Computed values

gas-phase dissociative electron attachment e⁻ + WCl5(OSiMe3) → WCl5 + OSiMe3⁻; ωB97M-V//ωB97X-D3(BJ) (remark: not checked against measurements; far from the other functionals); thermochemical reaction threshold ΔE(0 K) 0.47 eV
gas-phase ion-pair formation e⁻ + HfCl2(NEtMe) → HfCl2⁻ + NEtMe⁺ (rearranged) + e⁻; CCSD(T)//ωB97X-D3(BJ) (remark: not checked against measurements); thermochemical reaction threshold ΔE(0 K) 7.96 eV
gas-phase dissociative ionization e⁻ + NMe2Pr → nPr + NMe2⁺ (rearranged) + 2 e⁻, parent molecule: N,N-dimethylpropylamine; r²SCAN-D4//ωB97X-D3(BJ); thermochemical reaction threshold ΔE(0 K) 8.86 eV
the gas-phase dissociative electron attachment e⁻ + CoCl2(thf) → CoCl(thf) + Cl⁻, thf: tetrahydrofuran; PBE0-D3(BJ)//ωB97X-D3(BJ) (remark: not checked against measurements); thermochemical reaction threshold ΔE(0 K) 0.37 eV